Relaxed structures from a DFT study of these cases:
- an O vacancy with added N near the interface of amorphous Al2O3 on ZnO(11-20)
- an O vacancy near the interface of amorphous Al2O3 on ZnO(11-20)

They can include metastable forms and reference structures, such as a clean host or a free molecule. Learned potentials proposed many of the starting structures, and made any amorphous part.

A periodic cell (Al50NO138Zn64, charge -1), relaxed in r2SCAN:
253
Lattice="11.2082 0 0 0 10.4233 0 0 0 24.4161" pbc="T T T"
Zn 7.508 2.713 0.26
O 3.934 7.175 0.525
O 9.71 1.731 0.603
Zn 3.834 5.173 0.611
O 7.562 10.06 0.595
Zn 9.557 10.202 0.596
O 1.872 4.635 0.747
O 7.535 4.608 0.742
O 3.781 2.092 0.844
Zn 1.862 2.632 0.787
Zn 1.979 7.928 0.769
Zn 7.637 7.928 0.82
O 1.988 9.826 0.836
Zn 3.736 0.082 0.93
Zn 9.298 5.245 0.926
O 9.473 7.281 0.855
O 6.716 2.093 2.194
Zn 6.727 0.137 2.305
Zn 10.346 2.541 2.265
O 4.718 4.668 2.294
Zn 6.625 5.233 2.277
Zn 4.818 7.83 2.263
O 4.866 9.819 2.349
Zn 1.021 0 2.374
O 1.042 1.99 2.393
Zn 4.876 2.699 2.398
O 10.404 4.538 2.375
O 1.123 7.2 2.441
O 6.677 7.23 2.374
Zn 10.475 7.829 2.443
O 10.373 9.786 2.364
Zn 1.032 5.247 2.456
O 9.466 1.985 3.931
Zn 7.604 2.644 3.856
O 7.579 4.618 3.93
O 3.911 7.236 3.924
O 7.597 9.817 3.92
Zn 3.899 0.006 3.977
Zn 9.467 0.007 3.98
O 3.902 1.992 3.952
Zn 2.024 2.597 3.989
O 2.017 4.579 3.999
Zn 9.454 5.194 3.996
Zn 3.863 5.258 3.961
O 9.48 7.176 4.014
Zn 7.614 7.833 3.99
Zn 2.042 7.865 4.034
O 2.019 9.834 4.004
O 6.7 1.981 5.505
Zn 10.421 2.592 5.546
Zn 1.071 0.001 5.62
Zn 6.695 0.001 5.571
O 1.085 1.979 5.602
Zn 4.836 2.614 5.576
O 4.811 4.598 5.558
O 10.426 4.571 5.588
Zn 1.079 5.209 5.617
Zn 6.681 5.226 5.552
O 1.098 7.189 5.629
O 6.698 7.203 5.623
Zn 4.831 7.826 5.581
Zn 10.429 7.809 5.62
O 4.823 9.802 5.592
O 10.409 9.79 5.597
Zn 7.637 2.571 7.136
O 7.637 4.553 7.133
O 9.505 1.945 7.167
O 3.905 1.972 7.18
Zn 2.035 2.59 7.223
O 2.037 4.569 7.206
Zn 3.898 5.202 7.2
Zn 9.504 5.178 7.227
O 3.914 7.182 7.208
O 9.503 7.157 7.228
O 2.015 9.783 7.221
O 7.619 9.773 7.189
Zn 3.886 10.415 7.22
Zn 2.039 7.806 7.254
Zn 7.639 7.798 7.26
Zn 9.491 10.39 7.25
O 6.714 1.911 8.749
Zn 6.72 5.201 8.732
O 1.122 1.951 8.841
Zn 4.856 2.575 8.806
Zn 10.459 2.551 8.781
O 10.446 4.528 8.824
O 4.854 4.565 8.806
Zn 1.096 5.166 8.837
Zn 4.853 7.8 8.844
O 4.809 9.771 8.827
Zn 1.066 10.394 8.848
Zn 6.69 10.351 8.839
O 1.125 7.147 8.87
O 6.728 7.168 8.906
Zn 10.453 7.761 8.85
O 10.411 9.736 8.865
Zn 7.712 2.498 10.323
O 7.724 4.484 10.261
O 9.548 1.815 10.357
O 3.949 1.926 10.396
O 2.041 4.521 10.415
Zn 3.867 5.211 10.397
O 9.509 7.096 10.429
O 7.615 9.703 10.448
O 1.965 9.758 10.441
Zn 2.08 2.526 10.486
Zn 9.579 5.123 10.515
O 3.977 7.182 10.483
Zn 2.087 7.8 10.476
Zn 3.845 10.361 10.473
Zn 7.646 7.728 10.6
Zn 9.51 10.255 10.569
Zn 6.619 5.006 11.732
Zn 10.572 2.351 11.941
O 6.757 2.1 12.011
O 10.588 4.331 12.027
O 4.789 4.539 12.028
O 4.897 9.775 12.035
O 1.228 1.791 12.122
Zn 4.801 2.516 12.098
Zn 1.245 5.136 12.142
O 1.197 7.156 12.144
Zn 10.348 7.614 12.149
Zn 6.753 10.409 12.091
Zn 4.931 7.782 12.192
Zn 1.038 10.235 12.219
O 6.779 6.964 12.301
O 10.307 9.607 12.271
O 2.562 9.4 13.169
O 3.623 1.617 13.339
O 9.257 1.926 13.347
O 2.494 4.161 13.317
O 7.628 4.542 13.344
O 3.702 6.801 13.412
Al 7.673 2.747 13.456
N 9.576 6.518 13.525
Al 3.99 5.047 13.601
Al 2.191 7.738 13.554
O 7.693 9.89 13.618
Al 4 10.34 13.616
Al 2.095 2.439 13.712
Al 10.178 4.798 13.734
Al 7.803 6.378 13.743
Al 9.422 9.986 14.05
O 0.511 2.997 14.35
O 0.501 5.567 14.38
O 11.035 0.364 14.513
O 6.742 2.024 14.747
Al 10.315 2.026 14.834
O 4.935 4.233 14.83
O 5.213 10.079 14.759
Al 10.851 7.085 14.893
O 1.143 8.134 14.954
O 9.496 3.836 15.093
O 9.8 8.566 15.07
Al 6.851 0.191 15.153
Al 1.381 4.382 15.372
O 7.481 7.042 15.386
O 8.67 0.38 15.618
Al 0.867 9.841 15.623
O 2.33 0.342 15.674
O 2.533 2.978 15.737
O 2.821 5.535 15.731
Al 6.171 3.102 16
Al 3.837 4.13 16.242
O 6.845 4.722 16.33
O 4.993 7.643 16.313
Al 8.887 7.716 16.325
Al 6.227 6.371 16.54
O 10.347 2.001 16.645
O 10.273 6.595 16.555
Al 3.152 1.464 16.783
Al 10.033 3.72 16.767
O 4.646 2.656 16.92
O 0.438 4.425 16.911
Al 3.469 6.751 16.982
O 6.441 10.382 16.964
Al 9.609 0.431 17.089
O 11.098 9.825 17.228
O 7.293 2.634 17.393
O 4.596 5.37 17.486
Al 5.082 9.156 17.47
O 1.757 6.853 17.709
O 8.64 8.66 17.742
O 3.967 0.077 17.78
Al 0.206 5.976 17.929
Al 7.427 4.454 17.966
O 7.125 6.442 18.114
Al 7.082 1.098 18.179
O 9.203 4.412 18.179
O 2.17 1.604 18.396
O 3.891 7.945 18.375
O 8.768 0.726 18.627
O 2.785 4.166 18.847
Al 11.084 9.068 18.843
Al 7.526 7.987 18.898
Al 4.509 4.474 19.043
Al 2.863 0.136 19.128
Al 1.347 3.045 19.083
O 10.709 7.328 19.1
Al 2.379 7.699 19.124
O 6.135 9.084 19.114
O 6.234 4.066 19.258
O 1.628 9.279 19.291
O 10.904 2.387 19.432
O 0.413 4.782 19.414
Al 10.002 3.952 19.758
O 6.348 1.387 19.903
Al 9.707 1.262 20.118
O 10.4 9.942 20.233
O 8.669 2.773 20.345
Al 5.726 10.205 20.42
Al 6.974 3.048 20.518
O 2.188 6.687 20.473
O 8.143 7.69 20.531
Al 2.288 4.84 20.623
Al 9.815 6.959 20.604
O 3.918 10.301 20.63
O 4.169 4.761 20.776
O 1.802 3.05 20.862
O 9.485 5.235 20.918
O 6.866 4.335 21.801
O 11.018 7.61 21.774
O 6.624 9.619 21.841
O 10.136 1.17 22.012
Al 10.884 9.93 21.982
O 1.385 0.172 22.057
Al 5.279 5.065 22.088
Al 1.601 7.104 22.129
Al 7.099 7.761 22.131
Al 1.662 1.983 22.193
O 5.457 6.825 22.164
O 1.812 5.286 22.338
Al 3.146 10.118 22.312
Al 8.626 4.929 22.489
O 2.933 8.279 22.537
O 3.315 1.581 22.711
O 8.442 6.756 22.84
O 8.784 3.308 23.153
Al 10.128 2.277 23.391
Al 4.572 7.921 23.41
O 0.688 2.787 23.493
O 4.624 4.171 23.503
O 10.167 9.204 23.457
O 6.128 1.57 23.631
O 10.308 5.319 23.608
Al 10.22 7.339 23.555
O 4.509 9.814 23.577
Al 6.357 10.154 23.603
Al 4.558 2.395 23.668
Al 0.851 5.085 23.76
O 6.377 8.246 23.829
O 0.882 6.992 23.915

A periodic cell (Al50NO138Zn64, net moment 1 μB), relaxed in r2SCAN:
253
Lattice="11.2082 0 0 0 10.4233 0 0 0 24.4161" pbc="T T T"
Zn 7.519 2.732 0.265
O 3.941 7.189 0.525
O 9.695 1.757 0.603
Zn 3.828 5.189 0.628
O 7.566 10.082 0.594
Zn 9.56 10.226 0.603
O 7.545 4.644 0.71
Zn 1.867 2.647 0.806
O 1.868 4.645 0.766
Zn 1.988 7.939 0.78
Zn 7.636 7.961 0.824
O 1.995 9.841 0.818
Zn 3.741 0.1 0.943
O 3.785 2.109 0.858
O 9.472 7.307 0.853
Zn 9.305 5.275 0.954
O 6.729 2.114 2.195
Zn 6.735 0.157 2.306
Zn 10.35 2.549 2.27
O 4.73 4.678 2.296
Zn 6.638 5.239 2.266
Zn 4.827 7.837 2.263
O 4.881 9.827 2.343
Zn 1.034 0.005 2.366
O 1.044 1.994 2.404
Zn 4.887 2.712 2.406
O 10.41 4.547 2.382
O 1.128 7.208 2.443
O 6.683 7.236 2.362
Zn 10.483 7.843 2.442
O 10.385 9.798 2.356
Zn 1.038 5.256 2.48
O 9.479 1.99 3.942
Zn 7.619 2.651 3.862
O 7.588 4.623 3.925
O 3.915 7.234 3.913
O 7.616 9.82 3.902
Zn 3.91 0.01 3.965
Zn 9.483 0.012 3.975
O 3.912 1.994 3.955
Zn 2.034 2.598 3.996
O 2.027 4.578 4.015
Zn 9.463 5.194 4.009
Zn 3.875 5.257 3.966
O 9.49 7.175 4.005
Zn 7.626 7.834 3.974
Zn 2.051 7.864 4.036
O 2.034 9.834 3.993
Zn 6.716 0.002 5.548
O 6.72 1.983 5.514
O 1.101 1.974 5.614
Zn 4.853 2.612 5.573
Zn 10.437 2.587 5.558
O 4.824 4.592 5.562
O 10.436 4.565 5.599
Zn 1.091 5.2 5.636
Zn 6.696 5.216 5.559
O 1.107 7.18 5.629
O 6.707 7.193 5.597
Zn 4.844 7.819 5.558
Zn 10.443 7.804 5.604
O 4.849 9.794 5.565
O 10.433 9.784 5.584
Zn 1.09 10.42 5.609
Zn 7.665 2.571 7.139
O 9.532 1.938 7.192
O 3.924 1.96 7.18
Zn 2.053 2.581 7.228
O 7.649 4.549 7.151
O 2.044 4.558 7.233
Zn 3.906 5.192 7.198
Zn 9.52 5.165 7.24
O 9.516 7.146 7.212
O 3.919 7.17 7.18
Zn 2.049 7.792 7.247
Zn 7.653 7.788 7.216
O 2.042 9.77 7.207
O 7.654 9.764 7.151
Zn 3.909 10.403 7.178
Zn 9.52 10.381 7.233
O 6.758 1.921 8.774
Zn 10.48 2.524 8.81
Zn 4.896 2.568 8.779
O 4.853 4.548 8.806
O 10.466 4.502 8.839
Zn 6.723 5.167 8.765
Zn 4.862 7.783 8.797
Zn 10.476 7.757 8.81
O 10.46 9.734 8.846
O 4.862 9.757 8.773
Zn 1.109 10.384 8.831
Zn 6.738 10.362 8.789
O 1.155 1.941 8.867
Zn 1.12 5.141 8.874
O 1.135 7.126 8.87
O 6.728 7.144 8.851
O 7.682 4.501 10.328
O 9.589 1.831 10.437
O 3.991 1.943 10.396
Zn 7.736 2.523 10.359
Zn 3.922 5.143 10.43
O 3.955 7.123 10.417
O 9.554 7.061 10.392
O 2.044 9.717 10.406
O 7.701 9.682 10.352
Zn 3.894 10.383 10.368
Zn 2.119 2.55 10.485
O 2.051 4.539 10.494
Zn 9.566 5.071 10.504
Zn 7.698 7.715 10.461
Zn 2.084 7.75 10.468
Zn 9.577 10.257 10.549
O 4.923 9.744 11.922
O 6.804 1.85 12.023
Zn 10.64 2.358 12.008
Zn 6.828 5.093 12.012
Zn 4.862 7.753 12.049
Zn 6.806 10.252 12.028
O 1.315 1.786 12.141
Zn 4.897 2.5 12.063
O 10.544 4.333 12.093
O 4.925 4.522 12.073
Zn 10.453 7.603 12.079
Zn 1.19 10.233 12.149
Zn 1.167 5.1 12.232
O 6.718 7.083 12.228
O 1.236 7.154 12.229
O 10.512 9.599 12.203
O 8.041 4.128 13.129
N 9.252 6.571 13.238
O 8.02 9.327 13.212
O 2.662 9.413 13.212
O 9.322 1.533 13.422
O 3.746 1.612 13.375
Al 7.773 2.442 13.418
O 2.495 4.169 13.374
O 3.764 6.783 13.407
Al 4.152 10.323 13.514
Al 4.029 5.025 13.578
Al 7.78 7.627 13.605
Al 2.294 7.757 13.581
Al 2.191 2.406 13.735
Al 9.699 4.795 13.689
Al 9.58 9.945 13.898
O 0.592 2.86 14.381
O 0.239 5.519 14.385
O 5.513 9.97 14.489
O 11.097 0.236 14.616
O 6.802 1.995 14.811
O 9.897 8.292 14.818
Al 10.408 1.934 14.863
O 4.936 4.233 14.853
O 9.532 3.682 15.114
O 1.352 8.115 15.089
Al 11.144 7.054 15.161
Al 1.292 4.328 15.347
Al 6.797 0.256 15.376
O 7.461 7.368 15.361
O 8.566 10.385 15.525
O 2.438 0.364 15.733
O 2.738 5.545 15.734
Al 1.001 9.853 15.721
O 2.535 2.99 15.795
Al 6.185 3.224 15.946
Al 3.804 4.159 16.261
O 6.883 4.865 16.26
O 4.945 7.719 16.335
Al 8.943 7.773 16.291
Al 6.269 6.522 16.451
O 10.16 1.799 16.63
O 10.294 6.647 16.652
Al 9.974 3.55 16.824
Al 3.178 1.514 16.862
O 4.681 2.692 16.931
O 0.367 4.35 16.921
Al 3.43 6.752 16.993
O 6.344 0.082 17.069
Al 9.452 0.171 17.1
O 11.097 9.718 17.214
O 7.305 2.756 17.355
O 4.571 5.392 17.471
Al 5.024 9.138 17.622
O 1.72 6.834 17.748
O 8.71 8.795 17.689
O 3.944 0.084 17.868
Al 7.436 4.584 17.924
Al 0.176 5.918 18.006
O 7.202 6.592 18.01
Al 7.028 1.27 18.229
O 9.203 4.445 18.174
O 2.155 1.625 18.436
O 3.878 7.905 18.427
O 8.677 0.74 18.633
O 2.782 4.184 18.872
Al 7.584 8.099 18.883
Al 11.106 9.042 18.875
Al 4.51 4.515 19.045
Al 1.326 3.074 19.104
O 10.68 7.32 19.143
O 6.14 9.114 19.148
Al 2.832 0.167 19.205
O 6.266 4.183 19.239
Al 2.36 7.679 19.166
O 1.633 9.271 19.321
O 10.866 2.407 19.376
O 0.396 4.775 19.443
Al 9.971 3.967 19.773
O 6.286 1.491 19.919
Al 9.684 1.277 20.094
O 10.389 9.964 20.21
O 8.644 2.791 20.328
Al 5.724 10.273 20.447
Al 6.968 3.147 20.529
O 2.183 6.669 20.509
O 8.149 7.744 20.51
Al 2.315 4.831 20.676
Al 9.795 6.974 20.662
O 3.918 10.328 20.668
O 4.189 4.754 20.791
O 1.776 3.057 20.878
O 9.468 5.246 20.93
O 6.87 4.396 21.817
O 11.03 7.642 21.787
O 6.641 9.672 21.841
O 1.383 0.188 22.046
O 10.143 1.198 21.986
Al 10.881 9.953 21.974
Al 5.279 5.101 22.114
Al 7.1 7.804 22.125
Al 1.649 1.996 22.218
O 5.454 6.862 22.154
Al 1.603 7.111 22.163
Al 3.139 10.136 22.349
O 1.826 5.287 22.377
Al 8.637 4.958 22.528
O 2.929 8.295 22.551
O 3.301 1.601 22.736
O 8.473 6.809 22.801
O 8.775 3.314 23.131
Al 10.119 2.29 23.386
Al 4.577 7.945 23.417
O 0.675 2.805 23.508
O 4.622 4.195 23.515
O 10.17 9.24 23.455
O 6.125 1.597 23.636
O 10.296 5.335 23.613
Al 10.226 7.377 23.567
O 4.516 9.833 23.584
Al 6.362 10.186 23.61
Al 4.555 2.419 23.683
Al 0.84 5.086 23.784
O 6.389 8.271 23.817
O 0.875 7.001 23.932

A periodic cell (Al50NO138Zn64, net moment 1 μB), relaxed in r2SCAN:
253
Lattice="11.2082 0 0 0 10.4233 0 0 0 24.4161" pbc="T T T"
Zn 7.572 2.721 0.26
O 3.949 7.181 0.521
O 9.687 1.756 0.574
Zn 3.854 5.179 0.609
Zn 9.579 10.218 0.597
O 1.879 4.653 0.715
O 7.586 10.052 0.663
O 3.783 2.117 0.832
Zn 1.855 2.641 0.758
O 7.579 4.609 0.75
O 9.499 7.301 0.846
Zn 2.003 7.942 0.772
Zn 3.747 0.106 0.936
Zn 9.334 5.268 0.921
Zn 7.657 7.933 0.862
O 2.006 9.837 0.851
O 6.71 2.098 2.219
Zn 10.337 2.543 2.252
O 4.724 4.67 2.297
Zn 6.638 5.219 2.273
Zn 4.823 7.831 2.269
Zn 1.03 0.01 2.379
Zn 6.723 0.148 2.351
O 1.038 2.002 2.373
Zn 4.87 2.697 2.404
O 10.414 4.541 2.377
Zn 1.044 5.244 2.442
O 1.128 7.198 2.43
O 6.677 7.216 2.392
O 4.863 9.822 2.367
O 10.38 9.797 2.374
Zn 10.484 7.839 2.45
O 9.46 1.982 3.924
Zn 7.596 2.642 3.872
O 7.577 4.616 3.945
O 3.903 7.233 3.931
Zn 9.46 0.004 3.984
O 3.886 1.986 3.957
Zn 2.009 2.593 3.979
O 2.012 4.576 4
Zn 9.452 5.189 3.991
Zn 3.862 5.254 3.962
O 9.477 7.173 4.013
Zn 7.607 7.822 4.006
Zn 2.033 7.858 4.032
O 2.008 9.829 4.02
O 7.591 9.807 3.958
Zn 3.888 10.421 3.993
O 6.674 1.971 5.514
Zn 10.401 2.583 5.542
O 1.065 1.971 5.597
Zn 4.808 2.601 5.585
O 4.788 4.588 5.58
O 10.409 4.563 5.6
Zn 1.065 5.199 5.61
Zn 6.659 5.216 5.551
O 1.08 7.18 5.631
O 6.673 7.192 5.632
Zn 4.806 7.818 5.592
Zn 10.411 7.8 5.624
O 4.794 9.795 5.631
O 10.39 9.781 5.615
Zn 1.053 10.415 5.628
Zn 6.668 10.415 5.587
Zn 7.603 2.56 7.137
O 7.606 4.542 7.147
O 9.472 1.935 7.167
O 3.874 1.961 7.197
Zn 2.005 2.579 7.214
O 2.004 4.56 7.222
Zn 3.869 5.189 7.213
Zn 9.475 5.166 7.224
O 9.473 7.146 7.237
O 3.882 7.171 7.226
O 1.981 9.77 7.247
O 7.583 9.762 7.219
Zn 9.457 10.378 7.249
Zn 2.006 7.794 7.255
Zn 7.607 7.787 7.259
Zn 3.853 10.401 7.259
O 6.665 1.896 8.748
Zn 6.663 5.189 8.719
O 1.083 1.938 8.839
Zn 10.424 2.538 8.769
Zn 4.806 2.559 8.825
O 10.406 4.517 8.847
Zn 1.058 5.157 8.836
Zn 6.626 10.337 8.84
O 4.799 4.555 8.854
O 1.081 7.139 8.883
O 6.676 7.154 8.903
Zn 4.802 7.792 8.86
Zn 10.41 7.753 8.852
O 10.365 9.727 8.887
O 4.744 9.764 8.906
Zn 1.029 10.38 8.861
Zn 7.664 2.48 10.303
O 7.656 4.466 10.268
O 9.51 1.826 10.369
O 3.9 1.901 10.423
O 1.984 4.507 10.441
Zn 3.812 5.212 10.438
O 9.454 7.076 10.442
Zn 2.039 2.507 10.465
Zn 9.505 5.101 10.5
O 3.921 7.185 10.513
Zn 2.037 7.807 10.472
O 7.545 9.691 10.472
O 1.897 9.763 10.491
Zn 7.584 7.712 10.578
Zn 3.799 10.334 10.581
Zn 9.437 10.263 10.553
Zn 6.5 4.951 11.699
Zn 10.514 2.401 11.945
O 6.694 2.071 11.994
O 1.166 1.821 12.126
Zn 4.734 2.488 12.114
O 10.491 4.406 12.111
O 4.69 4.513 12.106
Zn 1.186 5.123 12.131
O 1.116 7.136 12.149
Zn 10.333 7.599 12.112
Zn 6.664 10.389 12.086
Zn 4.855 7.797 12.226
O 4.808 9.789 12.218
Zn 0.941 10.256 12.241
O 6.691 6.92 12.258
O 10.207 9.566 12.268
O 2.454 9.391 13.194
O 9.214 1.937 13.33
O 7.593 4.501 13.306
O 3.562 1.642 13.393
Al 7.621 2.712 13.414
O 2.384 4.189 13.416
O 3.611 6.791 13.405
N 9.489 6.51 13.482
Al 2.112 7.72 13.539
O 7.62 9.862 13.631
Al 2.003 2.442 13.706
Al 3.918 5.055 13.7
Al 7.675 6.303 13.674
Al 3.794 10.374 13.843
Al 10.154 4.701 13.872
Al 9.395 9.875 14.007
O 11.055 0.266 14.44
O 0.398 2.974 14.376
O 0.411 5.578 14.461
O 6.681 1.987 14.716
Al 10.198 1.888 14.88
O 4.94 4.251 14.904
O 1.113 8.118 14.99
O 9.605 8.362 14.997
O 5.084 10.047 14.983
Al 6.913 0.198 15.128
Al 10.86 7.075 15.072
O 9.421 3.776 15.203
Al 1.382 4.369 15.349
O 7.418 6.883 15.289
O 2.466 0.324 15.502
O 8.793 0.427 15.521
Al 0.947 9.861 15.578
O 2.499 2.959 15.746
O 2.825 5.51 15.703
Al 6.1 3.073 15.979
O 4.911 7.52 16.028
Al 3.796 4.135 16.325
O 6.874 4.622 16.52
Al 6.212 6.311 16.544
Al 8.693 7.571 16.489
O 10.409 1.891 16.677
O 10.219 6.568 16.651
Al 4.986 9.265 16.703
Al 3.16 1.492 16.75
Al 10.159 3.611 16.806
O 6.622 10.112 16.836
O 4.611 2.673 16.937
O 0.491 4.431 16.916
Al 3.493 6.761 16.909
Al 9.611 0.265 17.128
O 0.061 9.824 17.154
O 7.132 2.307 17.362
O 4.659 5.429 17.494
O 4.061 0.102 17.602
O 1.819 6.848 17.688
O 8.982 8.919 17.688
O 7.309 7.074 17.751
Al 7.532 3.913 17.956
Al 0.27 5.977 17.972
O 9.241 4.259 18.171
O 3.988 8.03 18.187
Al 7.025 0.784 18.291
O 2.246 1.55 18.369
O 8.788 0.791 18.649
O 2.886 4.129 18.768
Al 11.196 9.066 18.79
Al 7.707 8.396 18.855
Al 3.036 0.078 19.043
Al 4.61 4.471 19.037
Al 1.45 2.999 19.091
O 10.782 7.335 19.099
Al 2.533 7.717 19.062
O 1.752 9.274 19.237
O 6.534 9.65 19.226
O 6.365 4.121 19.256
O 0.509 4.787 19.418
O 10.99 2.401 19.45
Al 10.085 3.966 19.783
Al 9.763 1.279 20.108
O 6.324 1.592 20.126
O 10.5 9.963 20.166
O 8.74 2.829 20.351
O 2.302 6.718 20.424
O 8.188 7.789 20.462
Al 7.057 3.141 20.621
Al 2.34 4.867 20.589
Al 9.842 7.027 20.595
O 4.005 10.301 20.61
Al 5.816 10.41 20.614
O 4.238 4.788 20.745
O 1.916 3.065 20.844
O 9.56 5.291 20.893
O 11.081 7.71 21.738
O 6.935 4.455 21.835
O 6.71 9.674 21.947
Al 10.939 9.91 21.942
O 1.435 0.18 22.03
O 10.15 1.145 21.979
Al 5.318 5.125 22.088
O 5.494 6.888 22.137
Al 1.654 7.152 22.075
Al 7.146 7.823 22.129
Al 1.724 1.984 22.169
O 1.817 5.329 22.285
Al 3.191 10.129 22.294
Al 8.712 4.989 22.481
O 2.983 8.301 22.517
O 3.377 1.583 22.691
O 8.527 6.837 22.774
O 8.844 3.345 23.108
Al 10.154 2.266 23.351
Al 4.609 7.942 23.42
O 0.717 2.75 23.456
O 4.652 4.198 23.482
O 10.212 9.244 23.457
O 10.339 5.368 23.591
Al 10.258 7.398 23.551
O 4.544 9.828 23.592
O 6.165 1.586 23.685
Al 4.594 2.417 23.671
Al 0.886 5.161 23.734
Al 6.392 10.163 23.688
O 0.92 7.037 23.881
O 6.407 8.235 23.866
